DFT results

Calculations on a Cl atom (in CH3AlCl; bonded to Al; accepting 3 H bonds from N) of the adsorbed product of the step N-H* + AlMe2Cl → N-AlMeCl* + CH4 on AlN(10-10) with 1 ML of NH2 on Al and 1 ML of H on N (1 ML = one per top-layer atom of that element) (coverage 1.08 per nm²) with r2SCAN+rVV10 (remark: the product may have lower forms) yield a chlorine–aluminum bond length of 2.20 Å, a shortest H···acceptor distance among hydrogen bonds accepted from N of 2.41 Å and a vertical offset Δz from the highest non-H atom of the pre-adsorption surface of 1.3 Å. With r2SCAN+rVV10, we obtain for a Cl atom (bonded to Al; one of 3 alike) of intact adsorbed AlCl3 on fluorinated MgO(111), with 13.1 bridging F per nm² (coverage 1.09 per nm²) a chlorine–aluminum bond length of 2.09 Å and a vertical offset Δz from the highest non-H atom of the pre-adsorption surface of 2.7 Å. With r2SCAN+rVV10, we obtain for a Cl atom (in CH3AlCl; bonded to Al; accepting 3 H bonds from N) of the adsorbed product of the step N-H* + AlMe2Cl → N-AlMeCl* + CH4 on (0001) face of beta-Si3N4 bearing 6.0 NH2 and 6.0 NH species per square nanometre (coverage 0.67 per nm²) (remark: the product may have lower forms) a chlorine–aluminum bond length of 2.23 Å, a shortest H···acceptor distance among hydrogen bonds accepted from N of 2.30 Å and a vertical offset Δz from the highest non-H atom of the pre-adsorption surface of 1.2 Å. Calculations on a Cl atom (bonded to Al and 2 Ru of the surface; one of 2 alike) of reacted NbCl5 (split into Cl3Nb (on Al and Ru) and 2 × Cl (on Al and Ru)) on clean (110)-oriented RuAl surface (coverage 1.00 per nm²) with r2SCAN+rVV10 (remark: other products may be lower) yield a Cl–Al(surf) bond length of 2.40 Å, a d_min(Cl_ads–Ru_surf) of 2.47 Å, a longest adsorbate–surface Cl–Ru bond of 2.49 Å and a vertical offset Δz from the highest non-H atom of the pre-adsorption surface of 1.9 Å. With r2SCAN+rVV10, we obtain for a Cl atom (bonded to Al; accepting an H bond from O) of intact adsorbed AlMe2Cl on amorphous HfO2 with a surface OH density of 6.7 nm⁻² (coverage 0.84 per nm²) (remark: one small patch, and a learned potential made the glass) a chlorine–aluminum bond length of 2.26 Å, a H···A contact length of the accepted hydrogen bond (D = O) of 2.15 Å and a vertical offset Δz from the highest non-H atom of the pre-adsorption surface of 0.5 Å. Calculations on a Cl atom (bonded to Al of the surface) of reacted SiH3Cl (split into SiH3 (on O) and Cl (on Al)) on pristine (0001) facet of α-phase Al2O3 (coverage 0.73 per nm²) with r2SCAN+rVV10 (remark: other products may be lower) yield a Cl–Al(surf) bond length of 2.14 Å and a vertical offset Δz from the highest non-H atom of the pre-adsorption surface of 2.6 Å. With r2SCAN+rVV10, we obtain for a Cl atom (bonded to Al of the surface) of the adsorbed product of the step MoO2Cl2 → MoO2Cl* + Cl* on Al(111) (clean surface) (coverage 0.91 per nm²) (remark: not fully relaxed in its magnetic state; the product may have lower forms) a Cl–Al(surf) bond length of 2.21 Å and a vertical offset Δz from the highest non-H atom of the pre-adsorption surface of 2.5 Å.